| Compound | Symmetry | Theory | Formation energy per atom [eV per atom] |
|---|---|---|---|
| cubic LuTl | Pm-3m | r2SCAN | -0.31 |